Computed values

When AgMnO2 [Cmcm] (+3% biaxial strain in the (001) plane, other dimensions held) is calculated with GGA-PBEsol, the mean distance to the nearest neighbour is 1.989 Å, the shortest distance from Ag to its first shell of neighbours is 2.093 Å and the longest distance from Ag to its first shell of neighbours is 2.093 Å.

We ran GGA-PBEsol on FeCoNi2 [Pmma, orthorhombic] (+1.6% biaxial strain in the (001) plane, other dimensions held) and found that its mean distance to the nearest neighbour is 2.462 Å, its shortest distance from Co to its first shell of neighbours is 2.468 Å and its longest distance from Co to its first shell of neighbours is 2.499 Å.

When Ga7AlP3As5 [Cm, monoclinic] (+1.6% biaxial strain in the (001) plane, other dimensions held) is calculated with GGA-PBEsol, the mean distance to the nearest neighbour is 2.416 Å, the shortest distance from As to its first shell of neighbours is 2.441 Å and the longest distance from As to its first shell of neighbours is 2.493 Å.

When wurtzite GaSb [P63mc] (on the lattice of AlSb) is calculated with GGA-PBE, the mean distance to the nearest neighbour is 2.691 Å and the mean distance from the Ga site to its 4 nearest neighbours is 2.693 Å.

When ScInO3 [P63/mmc, hexagonal] (+3% biaxial strain in the (10-10) plane, other dimensions held) is calculated with GGA-PBEsol, the mean distance to the nearest neighbour is 2.116 Å, the shortest distance from In to its first shell of neighbours is 2.241 Å and the longest distance from In to its first shell of neighbours is 2.290 Å.

We ran GGA-PBEsol on InAlBi2 [R3m, rhombohedral] (+1.6% biaxial strain in the (0001) plane, other dimensions held) and found that its mean distance to the nearest neighbour is 2.811 Å, its shortest distance from In to its first shell of neighbours is 2.895 Å and its longest distance from In to its first shell of neighbours is 2.920 Å.

When a free-standing 2D crystal of Sn2TiS3Se3 is calculated with GGA-PBE, the mean distance to the nearest neighbour is 2.544 Å, the height between the outermost atoms is 2.972 Å, the lattice constant a is 6.454 Å and the mean distance from the Sn site to its 6 nearest neighbours is 2.665 Å.

We ran GGA-PBEsol on In3AlGa2N6 [P31m, trigonal] (+3% uniaxial strain along [0001], other dimensions held) and found that its mean distance to the nearest neighbour is 1.992 Å, its shortest distance from Ga to its first shell of neighbours is 1.955 Å and its longest distance from Ga to its first shell of neighbours is 2.045 Å.